Simulation summary

According to AMSET without the carriers' screening of phonons (r²SCAN's bands fitted to HSE06's, with spin-orbit coupling), HgCd2SeS2 (Cmc21) has a p-type carrier mobility at 600 K computed with AMSET of 5 cm²/Vs, an AMSET power factor S²σ at optimal hole doping at 600 K of 8.1 μW/(cm K²), a Seebeck coefficient calculated with AMSET at 600 K and a hole concentration of 10¹⁹ cm⁻³ of 440 μV/K, a figure of merit zT at 600 K and optimal hole doping, using an assumed value of κ_l of 0.32, a hole mobility μ_h at 600 K along the second-highest-mobility axis (AMSET) of 6 cm²/Vs and a Fröhlich scattering rate for holes in the pristine material at 600 K of 268.2 per ps.